Calculated properties

r²SCAN+U predicts that VGa₄O₈ (C2/m) has a gap slope with pressure of 3.4 meV/GPa, a calculated gap slope with log volume of -0.56 eV, a calculated least direct gap slope with log volume of -0.67 eV, a log moment slope with log volume of 0.34 and a hydrostatic bulk modulus of 166 GPa. r2SCAN predicts that CeLi₂N₂ (P3̄m1) has a gap slope with pressure of 4.9 meV/GPa, a calculated gap slope with log volume of -0.58 eV, a calculated least direct gap slope with log volume of -0.40 eV and a hydrostatic bulk modulus of 117 GPa. r2SCAN gives Na3IrO4 (Cmmm) a gap slope with pressure of -17.2 meV/GPa, a calculated gap slope with log volume of 1.46 eV, a calculated least direct gap slope with log volume of 0.89 eV, a log moment slope with log volume of 0.11 and a hydrostatic bulk modulus of 84.5 GPa. r2SCAN predicts that FeMg₂Na₂H₈ (Pbam) has a gap slope with pressure of 35.9 meV/GPa, a calculated gap slope with log volume of -1.57 eV and a hydrostatic bulk modulus of 43.9 GPa.